MACE-MPA-0 (machine-learned potential) gives MgVN2 (space group R-3m, no. 166) a bulk modulus of 171 GPa.
PBEsol gives WCu4Al (space group Cmmm, no. 65) a bulk modulus of 180 GPa.
MACE-MPA-0 (machine-learned potential) gives Ti2VSn (space group Ama2, no. 40) a bulk modulus of 115 GPa.
PBEsol gives CrGaNb2O8 (space group C2/m) a bulk modulus of 88 GPa.
PBEsol gives K2Cd2OSe2 (space group C2/m, no. 12) a bulk modulus of 27 GPa.
PBEsol gives InGa6As7 (space group R3m, no. 160) a bulk modulus of 66 GPa.
HSE06 predicts that CoCuAl2 (space group Imm2, no. 44) has a bulk modulus of 153 GPa.
PBEsol predicts that BaBe2PAs (space group I4mm, no. 107) has a bulk modulus of 68 GPa.
PET-MAD-S 1.6 (machine-learned potential) gives Ga3BP3Sb (space group Amm2) a bulk modulus of 84 GPa.
PBEsol gives Ca3Zn2Ga (space group P4/mmm, no. 123) a bulk modulus of 39 GPa.
EAM (force field) predicts that Ti4WNi3 (space group P4/mmm, no. 123) (remark: doubtful: it relaxed to a cell whose proportions differ from the given one's by over 8%) has a bulk modulus of 144 GPa.
PET-OMat-S (machine-learned potential) predicts that Ba4Ge2SeS7 (space group P1) has a bulk modulus of 25 GPa.
PBEsol predicts that ScZrRuAu (space group P4mm, no. 99) has a bulk modulus of 145 GPa.
PBEsol gives ZrAgZnIn (space group P4mm, no. 99) a bulk modulus of 105 GPa.
MACE-MPA-0 (machine-learned potential) gives HfZrSn2S8 (space group I-4m2, no. 119) (remark: doubtful: the cell is unstable against strain in DFT) a bulk modulus of 76 GPa.
PET-OMat-S (machine-learned potential) gives Zn5Ge (space group C2/m, no. 12) a bulk modulus of 62 GPa.
PET-OMat-S (machine-learned potential) gives Zr5NbAu2 (space group P-4m2, no. 115) a bulk modulus of 120 GPa.
HSE06 predicts that PtPdGe4 (space group P4/mmm) has a bulk modulus of 119 GPa.
SevenNet-l3i5 (machine-learned potential) predicts that Sc2PdCu2 (space group I4/mmm, no. 139) has a bulk modulus of 114 GPa.
PBEsol gives NaMgRhH6 (space group F-43m, no. 216) a bulk modulus of 53 GPa.
PBEsol gives Ba2Te2SeS (space group P1, no. 1) a bulk modulus of 29 GPa.
PET-OMat-S (machine-learned potential) predicts that Mg2CoZn2Hg (space group C2/m, no. 12) has a bulk modulus of 76 GPa.
PET-OMAD-S (machine-learned potential) gives Hg3NI3 (space group Pm, no. 6) a bulk modulus of 26 GPa.
PBEsol predicts that GaB2P2Sb (space group P3m1, no. 156) has a bulk modulus of 108 GPa.
PET-OMAD-S (machine-learned potential) predicts that SrZrAu2Zn2 (space group P-3m1, no. 164) has a bulk modulus of 75 GPa.
PBEsol gives Hg6S2Se3Te (space group P3m1) a bulk modulus of 51 GPa.
MACE-MPA-0 (machine-learned potential) predicts that Y2RuSi (space group P4/mmm, no. 123) has a bulk modulus of 90 GPa.
MACE-MPA-0 (machine-learned potential) gives SrMnSnSb (space group Cmcm, no. 63) (remark: doubtful: it relaxed to a cell whose proportions differ from the given one's by over 8%) a bulk modulus of 46 GPa.
PBEsol gives BeCd2Hg3Te6 (space group P3m1, no. 156) a bulk modulus of 43 GPa.
PET-OMAD-S (machine-learned potential) gives HfSn3O8 (space group C2/m) a bulk modulus of 191 GPa.
rVV10 gives Al4Se3S3 (space group Cm, no. 8) a bulk modulus of 41 GPa.
PET-OMat-S (machine-learned potential) gives MoTi2SiC4 (space group P3m1) a bulk modulus of 177 GPa.